First-principles data

Task: estimate the r²SCAN + one-dimensional multiphonon theory with HSE06 coupling result for H_i in m-ZrO2 (total spin moment of 1 μB in the 0 charge state and 0 μB in the -1 charge state, with a metastable structure in the 0 charge state) (remark: one charge is never the lowest (negative U); such values missed their lab check badly, and real capture can be far faster).
Answer: σn(T = 300 K) for direct multiphonon capture of an electron at a defect of charge 0 2.2e-15 cm²

Q: What does transition-state theory on HSE06-D3(BJ)//r²SCAN+rVV10 give for the reaction [C3H6Cl2Si]H* + RuO4 → [C3H6Cl2Si]ORuO2(OH)* at a full inhibitor layer of trichloro(propyl)silane (bound by Si(nPr)Cl3 + H* → SiC3H7Cl2* + HCl; 2.6 per nm²) on amorphous Si3N4 with surface densities of 4.3 NH2 and 4.3 NH per nm² (10 Pa gas pressure, 1.16 nm² cell) (remark: not checked against measurements; its edge-sharing tetrahedra may be unusually reactive; its electronic state is in doubt; one patch of a glass that a learned potential made; the slab has a lower form; with estimated vibrations)?
A: The kB T² d ln k/dT for the reaction from the adsorbed state at 250 °C is 0.94 eV, the log10 of the forward rate constant from the adsorbed state (s⁻¹) at 250 °C is 3.1, the log10(k_rev/s⁻¹) at 250 °C is -8.8 and the log10 of the reactive sticking coefficient at 250 °C is -9.5.

Task: estimate the CCSD(T)//ωB97X-D3(BJ) result for dissociative ionization of gaseous CF3CN into CF2CN + F⁺ + 2 e⁻ by electron impact (parent molecule: trifluoroacetonitrile).
Answer: 0 K thermochemical limit for the reaction 22.40 eV

Task: estimate the optB88-vdW//r²SCAN+rVV10 result for the reaction [C2H5O]* + HfCp2Me2 → Me* + [C2H5O]Hf(C5H5)2Me (HfCp2Me2 = bis(cyclopentadienyl)dimethylhafnium) at a full inhibitor layer of ethanol (bound by EtOH → C2H5O* + ½ H2; 6.7 per nm²), less one molecule per cell, on clean (110) facet of W (supercell area of 1.48 nm²) (remark: not checked against measurements; the reference layer relaxed to a lower form).
Answer: final-state energy with products adsorbed, relative to reactants at infinite separation -0.79 eV

Q: What does r²SCAN+rVV10 give for an Al atom (bonded to 3 Cl, and to 2 Si and 2 Ti of the surface) of intact adsorbed AlCl3 on bare C54-TiSi2(001) (coverage 0.64 per nm²) (remark: the thin slab distorts; the surface is metastable, as it has a lower form; at best metastable, as a reacted form is lower; a bond of the surface opens)?
A: The shortest Al–Cl bond length is 2.29 angstrom, the longest Al–Cl bond length is 2.33 angstrom, the minimum adsorbate–substrate bond length d(Al–Si) is 2.56 angstrom, the longest Al–Si bond length to the surface is 2.69 angstrom, the minimum adsorbate–substrate bond length d(Al–Ti) is 2.88 angstrom and the longest Al–Ti bond length to the surface is 3.03 angstrom.

Q: What does rev-vdW-DF2 give for solid Zn2(C10H24N3O)2(Et)2 (C10H24N3O has SMILES CN(C)CC([O-])(CN(C)C)CN(C)C) (molecular crystal, space group P-1, Z = 1 in the primitive cell)?
A: The dens. is 1.301 g/cc and the lowest optical phonon frequency ω_opt(Γ) is 43 cm⁻¹.

Q: What does r2SCAN give for a Ga atom (bonded to 4 O; to 5 O without the defect; 2.18 Å from the defect) at interstitial H (charge -1; as a hydroxyl; nearest metals Ga at 2.2 Å, Ga at 2.7 Å, Ga at 3.0 Å, Ga at 3.2 Å and Ga at 3.3 Å) in amorphous Ga2O3 (remark: such values missed their lab check; a learned potential made the glass; metals trap two of the electrons, and in HSE06 such forms are almost never as stable as charge +1; includes a lasting rearrangement of the glass)?
A: The nuclear quadrupole coupling constant C_Q of ⁷¹Ga is 20.2 MHz and the EFG asymmetry parameter η is 0.83.

Q: What does HSE06 + Boltzmann transport with a constant mean free path give for Ru3La2Ge5 (Ibam) (relaxed using the r2SCAN functional, c the shortest axis and b the longest) (remark: the same calculation in r2SCAN missed its lab check; so anisotropic that a polycrystal's value can lie far from the mean)?
A: The single-band carrier concentration at 295 K from the absolute value of the mean RH is 0.671 ×10²² cm⁻³ and the carrier Hall mobility normalised to a mean free path of 1 nm at 295 K is 1.04 cm²/Vs.

Task: estimate the r2SCAN result for a Zn atom (bonded to 4 O; 2.81 Å from the defect) at an O vacancy holding two H (charge 0; as two H on metals; the missing O was bonded to 1 Ga and 2 Zn; nearest metals Ga at 1.8 Å, Zn at 2.0 Å, Zn at 2.8 Å, In at 2.9 Å and Ga at 3.7 Å) in amorphous InGaZnO4 of low density (4.75 g/cm³) (remark: such values missed their lab check; a learned potential made the glass).
Answer: QCC C_Q for Zn-67 26.7 MHz and EFG asymmetry parameter η 0.73

Q: What does rev-vdW-DF2//r²SCAN+rVV10 give for the etch step *Hf + *OH + HCl(g) → *Hf-Cl + H2O(g) (HCl turning OH into H2O; once the site has reacted with 1 HCl) on bare monoclinic HfO2(-111) (1.31 nm² cell) (remark: not checked against measurements; a barrierless path may exist)?
A: The reaction barrier with respect to the adsorbed reactant is 0.12 eV, the relative energy of the transition state, with the separated reactants as zero is -0.33 eV and the transition-state energy relative to the adsorbed products is 0.40 eV.

Q: What does PBEsol ΔSCF on r²SCAN+rVV10 geometries give for an N atom (in C2H6N; bonded to 2 C, and to Al of the surface) of the adsorbed product of the step SiMe2(NMe2)2 → SiMe2(NMe2)* + NMe2* on bare α-Al2O3(0001) (coverage 0.73 per nm²) (remark: not checked against measurements; the product may have lower forms)?
A: The ΔBE(N 1s) relative to N bonded to 2 C and 1 Si in Me2Si(NMe2)2(g) is -1.93 eV.

Task: estimate the transition-state theory on rev-vdW-DF2//r²SCAN+rVV10 result for the reaction HfCp2Cl2 → C10H9Cl2Hf* + H* (by C-H scission; HfCp2Cl2 = dichlorobis(cyclopentadienyl)hafnium) at a full inhibitor layer of butanethiol (bound by BuSH → C4H9S* + ½ H2; 5.7 per nm²) on bare Ru(0001) (1.57 nm² cell, gas at 10 Pa) (remark: not checked against measurements; a surface atom is drawn up, over an unknown barrier; from a constrained structure, not a true saddle; the inhibitors move aside, over an unknown barrier; with estimated vibrations).
Answer: log10 of the forward rate constant from the adsorbed state (s⁻¹) at 250 °C -54.5

Q: What does HSE06 give for O-deficient, Nd-doped monoclinic Hf0.5Zr0.5O2 (P21/c), 18.8% of cation sites holding Nd and 4.69% of O sites empty for charge neutrality (zero stress, one Hf13Zr13Nd6O61 special quasirandom structure (SQS)) (remark: not checked against measurements; a more distorted form of the stress-free monoclinic phase is lower)?
A: The shortest pseudocubic lattice parameter is 5.242 angstrom, the intermediate-length cell edge in the pseudocubic setting is 5.243 angstrom and the largest pseudocubic lattice parameter is 5.378 angstrom.

Task: estimate the ωB97M-V/SMD//B3LYP-D4 result for the hydrolytic scission of the Si–Si bond of the silicon model cluster Si(SiH3)F2-SiH3 in water with assistance from ethylenediamine (EDA) (3 additional explicit water molecules, 1 M etchant, associative mechanism) (remark: this method missed its lab check).
Answer: ΔEel(separated reactants → reactant complex) -37.4 kJ mol⁻¹, electronic energy of the first transition state (Si–O bond formation with hydrogen transfer) with respect to the isolated reactants -23.4 kJ mol⁻¹, electronic energy of intermediate 1 (adduct) referenced to the infinitely separated reactants -105.9 kJ mol⁻¹, electronic energy of TS2 (H transfer) relative to the separated reactants -79.3 kJ mol⁻¹, electronic energy of the second intermediate (adduct) relative to the isolated reactants -74.7 kJ mol⁻¹ and electronic energy of the third transition state relative to the separated reactants (Si-Si breaks) -62.5 kJ/mol

Task: estimate the CCSD(T)//ωB97X-D3(BJ) result for the gas-phase ion-pair formation e⁻ + GeMe2Et → GeMe2⁻ + C2H5⁺ + e⁻ (remark: not checked against measurements).
Answer: 0 K thermochemical limit for the reaction 9.47 eV

Q: What does HISS give for a Si dangling bond (backed by two N and one O) near the interface of Si2N2O on Si(001) (3.4 Å into the amorphous Si2N2O from interface 2, total charge 0, reaction: Si• + H2 → Si-H + H) (remark: one path at one site in one model; the released atom ends up bonded, not free; an end point may not be fully relaxed; not checked against measurements)?
A: The forward barrier height is 0.80 eV.

Q: What does rev-vdW-DF2 on r²SCAN+rVV10 geometries give for one N2 molecule in hydrogenated amorphous carbon (a-C:H, 36 at.% H, C96H54 cell) (deepest energy well in a single cell, centered 2.69 Å from the closest atom of the undisturbed matrix, with a closest contact of 2.62 Å between N and H) (remark: not checked against measurements; the glass is a bond-switching model; for the intact gas, which may also react with the glass)?
A: The E_sol (vs. free gas, < 0 if bound) is -0.29 eV.

Q: What does rev-vdW-DF2 give for HNMe2 adsorbed on bare TiN(111), ending in Ti (coverage 1.08 per nm², intact) (remark: the same calculation in r2SCAN+rVV10 missed its lab check; at best metastable, as a reacted form is lower in r2SCAN+rVV10)?
A: The E_slab+ads − E_slab − E_ads,free is -1.20 eV.

Q: What does RPBE ΔSCF on r²SCAN+rVV10 geometries give for an F atom (bonded to W, and to Rh of the surface; one of 3 alike) of intact adsorbed WF6 on uncovered (111) face of rhodium (surface coverage 1.01 nm⁻²) (remark: its lab check passed, but had no case like this)?
A: The F 1s core-level binding energy (CLBE, Fermi-level reference, aligned to one measured peak) is 683.37 eV.

Q: What does PBEsol ΔSCF on r²SCAN geometries give for the (B_C + O_i) complex in 4H-SiC (4H polytype, charge +1, on the C site with 4 Si at 1.89 Å, atom: B with 1 O at 1.38 Å and 2 Si at 1.89 Å, part of the defect) (remark: such values missed their lab check, which had only other elements; less sure, as charge may have moved towards the hole)?
A: The B 1s core-level binding energy shift relative to substitutional B on the Si site in charge state -1 is 0.47 eV.

Task: estimate the transition-state theory on rev-vdW-DF2//r²SCAN+rVV10 result for the reaction CCTBA → Co2(CO)5(C6H10)* + CO (CCTBA = dicobalt hexacarbonyl tert-butylacetylene) on amorphous SiO2 with 4.1×10¹⁴ OH/cm² (10 Pa gas pressure, 1.45 nm² cell) (remark: this method missed its lab check on sticking probabilities; a lower path may exist; one patch of a glass that a learned potential made; the saddle may be that of another motion; the slab has a lower form).
Answer: kB T² d ln k/dT for the reaction from the adsorbed state at 250 °C 1.69 eV, log10 of the forward rate constant from the adsorbed state (s⁻¹) at 250 °C -1.1, log10(k_rev/s⁻¹) at 250 °C 9.2 and log10 of the reactive sticking coefficient at 250 °C -13.1

Q: What does HSE06 on r²SCAN geometries give for an In atom (bonded to 5 O; 2.63 Å from the defect) at an O vacancy (charge 0; the missing O was bonded to 3 In; nearest metals In at 1.8 Å, In at 2.0 Å, In at 2.6 Å, Ga at 3.4 Å and Ga at 4.0 Å) in a-InGaZnO (In:Ga:Zn = 1:2:1) (remark: such values missed their lab check, which had only other elements; a learned potential made the glass; includes a lasting rearrangement of the glass)?
A: The ¹¹⁵In quadrupolar coupling constant C_Q is -295 MHz.

Task: estimate the B3LYP-D4/C-PCM with 12 explicit outer waters result for aqueous [HfF3(OH)(H2O)2] (octahedral, singlet).
Answer: mean Hf–F bond distance 2.022 angstrom, mean Hf–OH bond distance 2.005 angstrom, mean hafnium–oxygen distance for inner-sphere water ligands 2.204 angstrom, count of donated hydrogen bonds to outer-sphere water 5 and hydrogen-bond number NHB (donor: outer waters, acceptor: solute) 4

Task: estimate the ωB97M-V//PBE0-D3(BJ) result for gaseous [V(CF3)4]2 (remark: a ground state's spin is unsure).
Answer: spin multiplicity of the ground state 3